a-InGaZnO₄, Ga atom (neighbours O at 1.91, 1.92, 2.04 and 2.08 Å; nearest metal In at 2.99 Å; 2.21 Å from the defect) with the most spin in its sphere at an O vacancy (charge +1; the missing O was bonded to 1 In and 2 Ga; nearest metals Ga at 2.2 Å, In at 2.3 Å, Ga at 2.9 Å, In at 2.9 Å and Zn at 3.6 Å) by r²SCAN (remark: a learned potential made the glass; this form is never the stable one in HSE06) → integrated s spin density within the atom's PAW sphere 0.064 electrons, p spin population ρp inside the atom's PAW sphere 0.065 electrons, spin-up minus spin-down d occupation in the atom's PAW sphere 0.012 electrons
In-Ga-Zn oxide (amorphous, 1:3:6 metal atomic ratio), O atom (neighbours Ga at 1.78 Å (which has 3 O), Ga at 1.85 Å (4 O), Zn at 2.10 Å (5 O); 3.04 Å from the defect) at an O vacancy (charge +1; the missing O was bonded to 1 Ga and 3 Zn; nearest metals Ga at 1.8 Å, Zn at 1.9 Å, Zn at 2.1 Å, Zn at 2.6 Å and Ga at 3.1 Å) by HSE06 on r²SCAN geometries (remark: a learned potential made the glass; this form is never the stable one in HSE06) → integrated s spin density within the atom's PAW sphere 0.003 electrons, p spin population ρp inside the atom's PAW sphere 0.046 electrons
In-Ga-Zn oxide (amorphous, 2:1:1 metal atomic ratio), In atom (neighbours O at 2.01, 2.07, 2.07 and 2.25 Å; nearest metal Zn at 3.16 Å; 2.31 Å from the defect) at an O vacancy (charge +1; the missing O was bonded to 1 In, 1 Ga and 1 Zn; nearest metals Ga at 1.6 Å, In at 2.3 Å, Zn at 2.6 Å, Ga at 3.4 Å and Zn at 3.5 Å) by HSE06 on r²SCAN geometries (remark: a learned potential made the glass; this form is never the stable one in HSE06) → integrated s spin density within the atom's PAW sphere 0.010 electrons, p spin population ρp inside the atom's PAW sphere 0.019 electrons, spin-up minus spin-down d occupation in the atom's PAW sphere 0.011 electrons
a-GaZnO (Ga:Zn = 1:1), O atom (neighbours Ga at 1.87 Å (which has 4 O), Ga at 1.89 Å (3 O), Zn at 2.01 Å (5 O); 3.03 Å from the defect) at an O vacancy holding one H (charge 0; as H on metal; the missing O was bonded to 1 Ga and 3 Zn; nearest metals Zn at 1.7 Å, Zn at 2.0 Å, Ga at 2.2 Å, Zn at 2.7 Å and Ga at 3.3 Å) by LAK on r²SCAN geometries (remark: a learned potential made the glass; this form is never the stable one in HSE06) → integrated s spin density within the atom's PAW sphere 0.011 electrons, p spin population ρp inside the atom's PAW sphere 0.118 electrons
amorphous In-Ga oxide (In:Ga = 1:1), O atom (neighbours Ga at 1.83 Å (which has 4 O), Ga at 1.92 Å (3 O), In at 2.14 Å (4 O); 2.86 Å from the defect) at an O vacancy (charge +1; the missing O was bonded to 3 Ga; nearest metals Ga at 1.9 Å, Ga at 2.2 Å, Ga at 2.2 Å, Ga at 3.3 Å and In at 3.3 Å) by LAK on r²SCAN geometries (remark: a learned potential made the glass; it may ionize in a larger cell; this form is never the stable one in HSE06) → integrated s spin density within the atom's PAW sphere 0.009 electrons, p spin population ρp inside the atom's PAW sphere 0.038 electrons
In-Ga-Zn oxide (amorphous, 4:2:3 metal atomic ratio), In atom (neighbours O at 2.10, 2.11, 2.13, 2.24 and 2.25 Å; nearest metal Zn at 3.06 Å; 2.46 Å from the defect) at an O vacancy (charge +1; the missing O was bonded to 1 In, 1 Ga and 1 Zn; nearest metals Ga at 1.9 Å, Zn at 2.4 Å, In at 2.5 Å, Zn at 2.9 Å and In at 3.5 Å) by LAK on r²SCAN geometries (remark: a learned potential made the glass; it may ionize in a larger cell; this form is never the stable one in HSE06) → integrated s spin density within the atom's PAW sphere 0.003 electrons, p spin population ρp inside the atom's PAW sphere 0.001 electrons, spin-up minus spin-down d occupation in the atom's PAW sphere 0.002 electrons
a-GaZnO (Ga:Zn = 2:1), Ga atom (neighbours O at 1.82, 1.86 and 1.94 Å; nearest metal Zn at 2.96 Å; 1.9 Å from the defect) with the most spin in its sphere at an O vacancy (charge +1; the missing O was bonded to 2 Ga and 1 Zn; nearest metals Ga at 1.9 Å, Zn at 2.0 Å, Ga at 2.2 Å, Ga at 3.2 Å and Ga at 3.5 Å) by HSE06 on r²SCAN geometries (remark: a learned potential made the glass; this form is never the stable one in HSE06) → integrated s spin density within the atom's PAW sphere 0.146 electrons, p spin population ρp inside the atom's PAW sphere 0.127 electrons, spin-up minus spin-down d occupation in the atom's PAW sphere 0.008 electrons
In-Ga-Zn oxide (amorphous, 1:3:2 metal atomic ratio), Ga atom (neighbours O at 1.82, 1.85 and 1.86 Å; nearest metal Zn at 2.97 Å; 2.07 Å from the defect) with the most spin in its sphere at an O vacancy holding two H (charge +1; as one H on metal and a hydroxyl; the missing O was bonded to 2 Ga and 2 Zn; nearest metals Zn at 1.7 Å, Ga at 1.9 Å, Ga at 2.3 Å, Zn at 2.5 Å and Ga at 3.4 Å) by r²SCAN (remark: a learned potential made the glass; it may ionize in a larger cell; this form is never the stable one in HSE06) → integrated s spin density within the atom's PAW sphere 0.064 electrons, p spin population ρp inside the atom's PAW sphere 0.076 electrons, spin-up minus spin-down d occupation in the atom's PAW sphere 0.016 electrons
amorphous Ga-Zn oxide (Ga:Zn = 1:5), O atom (neighbours Zn at 1.91 Å (which has 4 O), Zn at 1.97 Å (4 O), Zn at 1.99 Å (4 O), Zn at 2.00 Å (4 O); 2.66 Å from the defect) at interstitial H (charge 0; as H on metal; nearest metals Zn at 1.8 Å, Zn at 1.8 Å, Zn at 2.6 Å, Zn at 2.7 Å and Zn at 3.1 Å) by HSE06 on r²SCAN geometries (remark: a learned potential made the glass; the structure isn't a minimum in HSE06; this form is never the stable one in HSE06) → integrated s spin density within the atom's PAW sphere 0.002 electrons, p spin population ρp inside the atom's PAW sphere 0.065 electrons
In-Ga-Zn oxide (amorphous, 1:1:4 metal atomic ratio), In atom (neighbours O at 2.10, 2.11, 2.16, 2.24 and 2.25 Å; nearest metal Zn at 3.12 Å; 4.42 Å from the defect) at an O vacancy (charge +1; the missing O was bonded to 2 Ga and 2 Zn; nearest metals Ga at 1.8 Å, Ga at 1.9 Å, Zn at 2.5 Å, Zn at 2.7 Å and Zn at 3.3 Å) by LAK on r²SCAN geometries (remark: a learned potential made the glass; it may ionize in a larger cell; this form is never the stable one in HSE06) → integrated s spin density within the atom's PAW sphere 0.010 electrons, p spin population ρp inside the atom's PAW sphere 0.006 electrons, spin-up minus spin-down d occupation in the atom's PAW sphere 0.001 electrons
In-Ga-Zn oxide (amorphous, 2:1:3 metal atomic ratio), In atom (neighbours O at 2.09, 2.11, 2.11, 2.14 and 2.22 Å; nearest metal Zn at 3.15 Å; 2.44 Å from the defect) at an O vacancy (charge +1; the missing O was bonded to 2 In, 1 Ga and 1 Zn; nearest metals In at 2.4 Å, In at 2.4 Å, Zn at 2.5 Å, Ga at 2.7 Å and Ga at 3.2 Å) by HSE06 on r²SCAN geometries (remark: a learned potential made the glass; it may ionize in a larger cell; this form is never the stable one in HSE06) → integrated s spin density within the atom's PAW sphere 0.006 electrons, p spin population ρp inside the atom's PAW sphere 0.004 electrons, spin-up minus spin-down d occupation in the atom's PAW sphere 0.001 electrons
a-InZnO (In:Zn = 1:3), Zn atom (neighbours O at 1.95, 1.98 and 2.04 Å; nearest metal Zn at 2.81 Å; 1.84 Å from the defect) with the most spin in its sphere at an O vacancy (charge +1; the missing O was bonded to 2 In and 2 Zn; nearest metals Zn at 1.8 Å, In at 2.1 Å, Zn at 2.2 Å, In at 2.9 Å and Zn at 3.0 Å) by HSE06 on r²SCAN geometries (remark: a learned potential made the glass; it may ionize in a larger cell; this form is never the stable one in HSE06) → integrated s spin density within the atom's PAW sphere 0.067 electrons, p spin population ρp inside the atom's PAW sphere 0.050 electrons, spin-up minus spin-down d occupation in the atom's PAW sphere -0.002 electrons
In-Ga-Zn oxide (amorphous, 3:1:2 metal atomic ratio), In atom (neighbours O at 2.11, 2.14, 2.15, 2.27 and 2.53 Å; H at 1.87 Å; nearest metal Zn at 2.95 Å; 1.87 Å from the defect) at an O vacancy holding one H (charge 0; as H on metal; the missing O was bonded to 2 In, 1 Ga and 1 Zn; nearest metals Zn at 1.9 Å, Ga at 2.0 Å, In at 2.1 Å, In at 2.2 Å and Ga at 3.7 Å) by HSE06 on r²SCAN geometries (remark: a learned potential made the glass; it may ionize in a larger cell; this form is never the stable one in HSE06) → integrated s spin density within the atom's PAW sphere 0.012 electrons, p spin population ρp inside the atom's PAW sphere 0.010 electrons, spin-up minus spin-down d occupation in the atom's PAW sphere 0.003 electrons
a-Ga₂O₃, O atom (neighbours Ga at 1.90 Å (which has 4 O), Ga at 1.92 Å (4 O), Ga at 1.97 Å (5 O); 2.55 Å from the defect) at an O vacancy (charge +1; the missing O was bonded to 3 Ga; nearest metals Ga at 1.7 Å, Ga at 1.9 Å, Ga at 2.1 Å, Ga at 3.0 Å and Ga at 3.5 Å) by HSE06 on r²SCAN geometries (remark: a learned potential made the glass; this form is never the stable one in HSE06) → integrated s spin density within the atom's PAW sphere 0.010 electrons, p spin population ρp inside the atom's PAW sphere 0.039 electrons
In-Ga-Zn oxide (amorphous, 1:1:2 metal atomic ratio), In atom (neighbours O at 2.09, 2.14, 2.15, 2.24 and 2.27 Å; nearest metal Zn at 2.83 Å; 2.19 Å from the defect) at an O vacancy (charge +1; the missing O was bonded to 1 In, 1 Ga and 2 Zn; nearest metals Zn at 1.8 Å, Ga at 1.9 Å, In at 2.2 Å, Zn at 2.4 Å and In at 3.4 Å) by LAK on r²SCAN geometries (remark: a learned potential made the glass; it may ionize in a larger cell; this form is never the stable one in HSE06) → integrated s spin density within the atom's PAW sphere 0.005 electrons, p spin population ρp inside the atom's PAW sphere 0.010 electrons, spin-up minus spin-down d occupation in the atom's PAW sphere 0.007 electrons
a-InGaO (In:Ga = 1:2), O atom (neighbours Ga at 1.93 Å (which has 6 O), Ga at 1.97 Å (5 O), Ga at 2.20 Å (4 O), In at 2.21 Å (6 O); 3.07 Å from the defect) at an O vacancy holding one H (charge 0; as H on metal; the missing O was bonded to 2 In and 1 Ga; nearest metals In at 1.8 Å, Ga at 1.9 Å, In at 2.4 Å, Ga at 3.2 Å and Ga at 3.3 Å) by r²SCAN (remark: a learned potential made the glass; it may ionize in a larger cell; this form is never the stable one in HSE06) → integrated s spin density within the atom's PAW sphere 0.005 electrons, p spin population ρp inside the atom's PAW sphere 0.044 electrons